(001)-oriented Cu5 Pt5 Sr2 surface (space group Pmmm, no. 47) | PET-MAD, on structures that it relaxed and DFT didn't (remark: on (001), C next to Cu and Pt, O to Cu and Sr) | barrier to splitting adsorbed CO2 by a learned potential, which relaxed the structures 1.36 eV | transition-state energy for splitting CO2 by a learned potential, which relaxed the structures -0.04 eV | energy of CO2's fragments side by side by a learned potential, which relaxed the structures -1.06 eV